With hybrid DFT (HSE06), we obtain for Cu1 Mg4 Sc4 Zn1 [No. 65] a computed bandgap of 0.00 eV.
With DFT-LDA, we obtain for C1 Hf3 N3 Zr1 [No. 123] a computed bandgap of 0.00 eV.
Calculations on Ba2Ga3Si [P6/mmm] (-3% biaxial strain in the (11-20) plane, other dimensions held) with HISS yield a computed bandgap of 0.00 eV.
With DSH, we obtain for Hf1 S6 Se4 Sn4 [No. 156] (biaxial ε∥ = -0.75%, (0001) plane) a computed bandgap of 1.11 eV.